Calculated properties

- Tl2Ga2AlSb5 (space group R3m, no. 160): HSE06 enthalpy of formation -0.09 eV atom⁻¹
- TiNbMo4 (space group F-43m): HSE06 enthalpy of formation 0.02 eV atom⁻¹
- Al2Ga2N3P (space group Cm, no. 8): SCAN+rVV10 enthalpy of formation -0.82 eV atom⁻¹
- TiCoAg (space group I4mm): PBEsol enthalpy of formation -0.11 eV atom⁻¹